Calculated properties

Within r2SCAN+rVV10, the band of the torsion of OH bonded to Si (one mode per cell) at the reacting site after the step O-H* + HfCl4 → O-HfCl3* + HCl on amorphous SiO<sub>2</sub> surface carrying 4.1 × 10¹⁴ OH/cm² (cell area 1.5 nm²) (remark: not checked against measurements; one small patch, and a learned potential made the glass; the product may have lower forms; less sure, as it couples to atoms that were held) is found to have an infrared intensity (per cell, field normal to the surface) of 0.0 km/mol. the reaction Rh(Me-amd)(CO)2* → Rh(CH3NC(CH3)NCH2)(CO)2* + H* on Rh(111) precovered with 5.1 C2H5 per nm² (1.57 nm² cell, Me-amd: N,N'-dimethylacetamidinate) was studied in RPBE//rev-vdW-DF2 (remark: any barrier to entering the layer is left out), where its energy of the transition state relative to the gas-phase reactant equals 3.26 eV. An O atom (of a hydroxyl; neighbours Ga at 1.91 Å (which has 4 O), In at 2.29 Å (6 O), In at 2.33 Å (6 O); H at 0.991 Å; 0.99 Å from the defect) at interstitial H (charge +1; as a hydroxyl; nearest metals Ga at 2.4 Å, Ga at 2.5 Å, In at 2.5 Å, Ga at 2.6 Å and In at 2.8 Å) in amorphous In-Ga oxide (In:Ga = 1:2) was studied in r2SCAN ΔSCF (remark: a learned potential made the glass; without the cell's charged background, about 0.2 eV higher per unit of positive charge), where its core-level O 1s binding-energy shift (relative to its element's mean in the defect-free film) equals 1.67 eV. Within PBEsol on rescaled r2SCAN geometries, a freestanding NW (wire axis ∥ [110], D = 2.15 nm) of Ir in Fm-3m, cubic (69-atom repeat unit) (remark: this method missed its lab check on elements' work functions) is found to have a work function of 5.48 eV. the gas-phase ligand exchange RhCl3 + SiH2I2 → RhCl2I + SiH2ClI was studied in PBE0-D3(BJ)//ωB97X-D3(BJ) (remark: not checked against measurements; a ground state's spin is unsure; a lower saddle may exist), where its activation enthalpy at 298 K (from separated reactants, triplet path) equals -58.0 kJ/mol. Within r2SCAN on r2SCAN+rVV10 geometries, a surface Hf atom (bonded to 4 F and 4 O; 2.2 Å below the adsorbate-free surface's top heavy atom) beside intact adsorbed ZnEt2 on F-terminated m-HfO<sub>2</sub>(-111) (18.3 F nm⁻²) (surface coverage 0.76 nm⁻²) (remark: the surface is metastable, as it has a lower form; a bond of the surface opens; less sure, as electrons probably drifted into a level that the hole pulls down) is found to have a Bader charge of Hf (with the core hole, counting its charge) of 2.92 e. Within rev-vdW-DF2, an ordered monolayer of the amine C10H6F17N (R-NH2 → RNH2*, R = 1H,1H,2H,2H-perfluorodecyl) on bare wurtzite ZnO(10-10) (areal density 2.39 nm⁻², 2-molecule supercell) (remark: this kind of calculation missed its lab check; such tilts were far too large) is found to have a mean tilt of the tails from the surface normal of 53 degrees. Rh(Me-amd)(CO) + SiH<sub>2</sub>Cl<sub>2</sub> → RhH(Me-amd)(SiHCl<sub>2</sub>)(CO) (oxidative addition, gas phase) (Me-amd: N,N'-dimethylacetamidinate) was studied in ωB97X-D3(BJ), where its reaction entropy at 298 K and 1 bar equals -190.0 J/(mol K) and its zero-point contribution to the reaction enthalpy equals 4.9 kJ/mol.